crystal & case & functional & remark & result \\
\hline
reaction [MoO$_{4}$]²⁻ + C$_{6}$H$_{6}$O$_{2}$ ⇌ [MoO$_{3}$(C$_{6}$H$_{4}$O$_{2}$)]²⁻ + H$_{2}$O in aqueous solution & ligand, in any protonation state: catecholate & LC-ωPBE-D3(BJ)/SMD//B3LYP-D4 with no outer waters & not checked against measurements, and ωB97M-V/SMD's mean absolute error on binding constants is 8.1 log units & log_10 K (25 °C) 1.8 \\
the aqueous equilibrium [WO3(OH)]⁻ + HF + H2O ⇌ [WO2F(OH)2(H2O)]⁻ & - & LC-ωPBE-D3(BJ)/SMD//B3LYP-D4 with no outer waters & not checked against measurements, and ωB97M-V/SMD's mean absolute error on binding constants is 8.1 log units & log_10 K (25 °C) 5.2 \\
ligand substitution in aqueous medium ([TaO(OH)$_{3}$(H$_{2}$O)$_{2}$] + H⁺ + H$_{2}$PO$_{2}$⁻ ⇄ [Ta(H$_{2}$PO$_{2}$)(OH)$_{4}$(H$_{2}$O)] + H$_{2}$O) & ligand, in any protonation state: hypophosphite & ωB97M-V/SMD//B3LYP-D4 with no outer waters and a literature proton hydration energy & not checked against measurements, and ωB97M-V/SMD's mean absolute error on binding constants is 8.1 log units & log_10 K (25 °C) 9.8; standard molar Gibbs energy of reaction at 25 °C -56.1 kJ mol⁻¹ \\
[Sn(OH)$_{4}$(H$_{2}$O)$_{2}$](aq) + C$_{2}$H$_{5}$NO$_{2}$ ⇌ [Sn(C$_{2}$H$_{4}$NO$_{2}$)(OH)$_{3}$(H$_{2}$O)](aq) + 2 H$_{2}$O & ligand, in any protonation state: glycinate & ωB97M-V/C-PCM//B3LYP-D4 with no outer waters & not checked against measurements, and ωB97M-V/SMD's mean absolute error on binding constants is 8.1 log units & log_10 K (25 °C) 10.9 \\